Computed values

| compound | space group | theory | result |
|---|---|---|---|
| ordered SrSe₀.₈Te₀.₂ | #71 | r²SCAN | mean atomic volume 32.2 Å³/atom |
| GaAgSe₂O₈ | #12 | PET-MAD-S 1.6 (machine-learned potential) | softest optical mode frequency at q = 0 (negative if unstable) 45.20 cm-1 |